Compound	Space group	Theory	Electron effective mass [m_e]
Ra3TiS5	I4/mcm	r2SCAN+rVV10	2.40